Formula & Symmetry & Case & Method & Remark & Result & expt. \\
\hline
FeCo$_3$BeB & C2, No. 5 & - & r²SCAN & - & bulk modulus K 224 GPa & - \\
MgFeMo$_2$O$_8$ & P2, No. 3 & - & r²SCAN+U & - & mass density 5.03 g cm⁻³; energy relative to the most stable decomposition products 6 meV atom⁻¹ & - \\
LiAgSn$_2$F$_{10}$·2H$_2$O(001) & P1, No. 1 & - & r²SCAN & may be polar & surface formation energy 0.23 J/m^2 & - \\
Zn3Mn5O8 & P63mc & - & r²SCAN+U & - & bulk modulus K 130 GPa & - \\
ZnRh$_2$SnO$_6$ & P2/c, No. 13 & - & r²SCAN+rVV10 & - & mass density 7.09 g cm⁻³; energy relative to the most stable decomposition products 46 meV atom⁻¹; cohesive energy (E$_{coh}$) 4.75 eV/atom & - \\
Ni$_2$ScS$_4$ & C2/m, No. 12 & - & r²SCAN & - & mass density 4.01 g cm⁻³; energy relative to the most stable decomposition products 109 meV atom⁻¹; cohesive energy (E$_{coh}$) 4.56 eV/atom; DOS at the Fermi level 0.41 per eV per atom & - \\
MoSi$_3$ & Pmma, No. 51 & - & r²SCAN & - & magnetic moment 0.00 Bohr magnetons per atom & - \\
Li$_2$MnGe & I4/mmm, No. 139 & - & r²SCAN & - & G 28 GPa; Young's modulus 70 GPa & - \\
K$_3$MgHf$_2$Ti$_2$Te$_{10}$($\bar{1}$12) & P$\bar{1}$, No. 2 & - & r²SCAN & - & surface formation energy 0.21 J/m^2 & - \\
K$_2$NbSe$_3$ & C2/m, No. 12 & - & r²SCAN & - & largest transfer integral within the frontier d-band manifold 0.217 eV; energy spread of the frontier d-orbital levels 0.17 eV; W (frontier d-orbital bandwidth) 1.21 eV; effective lattice dimensionality set by the strong intersite hopping amplitudes 2 & - \\
RbNdTa$_2$O$_6$ & P$\bar{1}$, No. 2 & - & r²SCAN & - & mass density 6.88 g cm⁻³; energy relative to the most stable decomposition products 80 meV atom⁻¹; DOS at the Fermi level 0.13 per eV per atom & - \\
CaAgSe$_2$ & R$\bar{3}$m, No. 166 & - & r²SCAN & - & computed VBM–CBM gap 0.64 eV & - \\
Cr$_5$B$_3$(105) & I4/mcm, No. 140 & spin-unpolarized & r²SCAN & - & surface formation energy 3.88 J/m^2 & - \\
Ti$_3$Ru$_2$Os$_2$Sb$_2$ & R$\bar{3}$m, No. 166 & - & r²SCAN & - & computed VBM–CBM gap 0.00 eV & - \\
BiCoGeO$_5$ & P2$_1$/c, No. 14 & - & r²SCAN+U+rVV10 & - & mass density 6.61 g cm⁻³; energy relative to the most stable decomposition products 104 meV atom⁻¹ & - \\
Y$_2$Sc$_3$Ni$_3$ & P$\bar{3}$m1, No. 164 & - & r²SCAN & - & atomic volume 20.3 Å³/atom & - \\
LaHfVO$_5$ & Pca2$_1$, No. 29 & spin-unpolarized & r²SCAN & - & atomic volume 12.2 Å³/atom & - \\
ZnMnSe$_2$ & Pmn2$_1$, No. 31 & - & r²SCAN+rVV10 & - & bulk modulus K 61 GPa & Zn0.5Mn0.5Se (alloy): bulk modulus 55 GPa (ultrasonic) \\
Ti$_{13}$Ga$_3$B$_{20}$ & P$\bar{6}$m2, No. 187 & - & r²SCAN & - & mass density 4.88 g cm⁻³; energy relative to the most stable decomposition products 6 meV atom⁻¹; cohesive energy (E$_{coh}$) 6.38 eV/atom; DOS at the Fermi level 0.18 per eV per atom & - \\
Sr$_2$Fe$_3$RuSi$_4$ & P1, No. 1 & double counting: fixed, bands: r2scan, kelvin: 600 & r²SCAN+DMFT at 600 K with a fixed double counting & - & magnetic-ion character at the poorer band edge in DMFT, set to 0 if gapless or if a wide band determines the gap 0.00 % & - \\
Cu2PSe4F & C2/m & - & r²SCAN+rVV10 & - & mass density 4.77 g cm⁻³; energy relative to the most stable decomposition products 31 meV atom⁻¹; cohesive energy (E$_{coh}$) 3.47 eV/atom; DOS at the Fermi level 0.72 per eV per atom & - \\
Li$_3$MgBe$_2$P$_3$ & I4mm, No. 107 & - & r²SCAN & - & mass density 2.04 g cm⁻³; energy relative to the most stable decomposition products 64 meV atom⁻¹; cohesive energy (E$_{coh}$) 3.37 eV/atom & - \\
Ba$_3$SrTi$_2$Re$_2$O$_{12}$(210) & Pn$\bar{3}$m, No. 224 & - & r²SCAN & - & surface formation energy 1.53 J/m^2 & - \\
MnF$_6$ & P$\bar{1}$, No. 2 & - & DFT (HSE06) & - & bandgap of the HSE06 calculation used as input to G0W0 1.95 eV & - \\
GaSnTaS$_5$ & P$\bar{1}$, No. 2 & - & r²SCAN+rVV10 & - & mass density 4.65 g cm⁻³; energy relative to the most stable decomposition products 113 meV atom⁻¹; cohesive energy (E$_{coh}$) 4.54 eV/atom & - \\
MgTa$_2$Mn & P4/nmm, No. 129 & - & r²SCAN & the magnetic order is undecided & magnetic moment 0.07 Bohr magnetons per atom & - \\
LiCr$_2$N$_3$ & Imm2, No. 44 & - & PBEsol & - & atomic volume 10.4 Å³/atom & - \\
CeN & Fm$\bar{3}$m, No. 225 & - & r²SCAN & - & formation energy per atom -1.70 eV/atom & formation enthalpy -78.2 kcal/mol (298 K) \\
Ir$_3$WO$_8$ & Immm, No. 71 & - & r²SCAN & the magnetic order is undecided & maximum local moment m$_{max}$ 0.30 μ_B; magnetization 0.11 T; abs((N_↑ − N_↓)/(N_↑ + N_↓)) at E$_F$ 58 %; energy gain of the FM state over the most stable alternative spin configuration 1.1 meV per magnetic atom & - \\
B22C7 & P1 & - & HSE06 & - & computed minimum direct band gap 4.39 eV & - \\
Sc$_2$GeS$_5$ & Imm2, No. 44 & - & r²SCAN+rVV10 & - & formation energy per atom -1.51 eV/atom & - \\
Ca$_6$BiO$_8$ & Fm$\bar{3}$m, No. 225 & - & r²SCAN & - & formation energy per atom -2.77 eV/atom & - \\